Ba2CaO2F2 (space group I4/mmm), (001) surface, ending in F over Ba, from the bulk band edges by DFT (r2SCAN) → electron affinity 0.5 eV